Calculated properties

LAK ΔSCF on r²SCAN geometries run on amorphous InGaZnO4 of low density (5.24 g/cm³), In atom (neighbours O at 2.08, 2.09, 2.21 and 2.31 Å; H at 1.80 Å; nearest metal Zn at 3.15 Å; 1.8 Å from the defect) at an O vacancy holding one H (charge +1; as H on metal; the missing O was bonded to 2 In and 2 Zn; nearest metals In at 2.2 Å, Zn at 2.3 Å, Zn at 3.2 Å, In at 3.3 Å and Ga at 3.5 Å) (remark: not checked against measurements; a learned potential made the glass; includes a lasting rearrangement of the glass; without the cell's charged background, about 0.2 eV higher per unit of positive charge) finished: core-level In 3d binding-energy shift (relative to its element's mean in the defect-free film) = 0.03 eV
HSE06 ΔSCF on r²SCAN geometries run on amorphous In2O3, In atom (neighbours O at 2.02, 2.10, 2.14 and 2.22 Å; H at 1.82 Å; nearest metal In at 3.23 Å; 1.82 Å from the defect) at interstitial H (charge -1; as H on metal; nearest metals In at 1.8 Å, In at 1.9 Å, In at 3.2 Å, In at 3.3 Å and In at 3.4 Å) (remark: not checked against measurements; a learned potential made the glass; usually not the lowest form at this charge; includes a lasting rearrangement of the glass; without the cell's charged background, about 0.2 eV higher per unit of positive charge) finished: core-level In 3d binding-energy shift (relative to its element's mean in the defect-free film) = -0.13 eV
LAK ΔSCF on r²SCAN geometries run on amorphous In-Zn oxide (In:Zn = 1:2), random atom, defect-free (remark: not checked against measurements; a learned potential made the glass) finished: core-level In 3d binding-energy shift (relative to its element's mean in the defect-free film, mean over 4 sites) = 0.01 eV, core-level In 3d binding-energy shift (relative to its element's mean in the defect-free film, lowest of 4 sites) = -0.20 eV, core-level In 3d binding-energy shift (relative to its element's mean in the defect-free film, highest of 4 sites) = 0.21 eV, scatter (1σ) of the core-level In 3d binding-energy shift (over 4 sites) = 0.20 eV, core-level O 1s binding-energy shift (relative to its element's mean in the defect-free film, mean over 16 sites) = 0.04 eV, core-level O 1s binding-energy shift (relative to its element's mean in the defect-free film, lowest of 16 sites) = -0.42 eV
r²SCAN ΔSCF run on amorphous In-Ga oxide (In:Ga = 2:1), In atom (with a share of the trapped electrons; neighbours O at 2.19, 2.25, 2.27, 2.31 and 2.34 Å; nearest metal In at 2.97 Å; 4.12 Å from the defect) at interstitial H (charge -1; as a hydroxyl; nearest metals In at 2.4 Å, In at 2.6 Å, In at 2.7 Å, In at 2.8 Å and Ga at 3.1 Å) (remark: not checked against measurements; a learned potential made the glass; metals trap two of the electrons, and in HSE06 such forms are almost never as stable as charge +1; without the cell's charged background, about 0.2 eV higher per unit of positive charge) finished: core-level In 3d binding-energy shift (relative to its element's mean in the defect-free film) = -0.20 eV
LAK ΔSCF on r²SCAN geometries run on amorphous In-Ga-Zn oxide (In:Ga:Zn = 2:1:1), In atom (with a share of the trapped electrons; neighbours O at 2.13, 2.16, 2.17 and 2.39 Å; nearest metal Zn at 2.88 Å; 1.91 Å from the defect) at an O vacancy (charge 0; the missing O was bonded to 2 In and 2 Zn; nearest metals Zn at 1.6 Å, In at 1.9 Å, In at 2.2 Å, Zn at 2.4 Å and In at 3.5 Å) (remark: not checked against measurements; a learned potential made the glass) finished: core-level In 3d binding-energy shift (relative to its element's mean in the defect-free film) = 0.07 eV
LAK ΔSCF on r²SCAN geometries run on In-Ga-Zn oxide (amorphous, 2:1:2 metal atomic ratio), In atom (neighbours O at 2.08, 2.09, 2.10, 2.11 and 2.15 Å; nearest metal Ga at 2.95 Å), defect-free, quenched sample 1 (remark: not checked against measurements; a learned potential made the glass) finished: core-level In 3d binding-energy shift (relative to its element's mean in the defect-free film) = -0.42 eV
LAK ΔSCF on r²SCAN geometries run on In-Ga-Zn oxide (amorphous, 4:2:3 metal atomic ratio), In atom (neighbours O at 2.15, 2.16, 2.17, 2.30 and 2.31 Å; H at 1.85 Å; nearest metal Ga at 3.12 Å; 1.85 Å from the defect) at an O vacancy holding two H (charge 0; as two H on metals; the missing O was bonded to 4 In; nearest metals In at 2.1 Å, In at 2.2 Å, In at 2.6 Å, In at 2.6 Å and In at 3.3 Å) (remark: not checked against measurements; a learned potential made the glass) finished: core-level In 3d binding-energy shift (relative to its element's mean in the defect-free film) = 0.08 eV
r²SCAN ΔSCF run on In-Ga-Zn oxide (amorphous, 1:2:1 metal atomic ratio), In atom (with a share of the trapped electrons; neighbours O at 2.10, 2.16 and 2.35 Å; nearest metal Zn at 2.76 Å; 2.58 Å from the defect) at interstitial H (charge -1; as a hydroxyl; nearest metals Ga at 2.4 Å, Zn at 2.5 Å, Zn at 2.5 Å, In at 2.6 Å and Ga at 2.8 Å) (remark: not checked against measurements; a learned potential made the glass; metals trap two of the electrons, and in HSE06 such forms are almost never as stable as charge +1; without the cell's charged background, about 0.2 eV higher per unit of positive charge) finished: core-level In 3d binding-energy shift (relative to its element's mean in the defect-free film) = -0.32 eV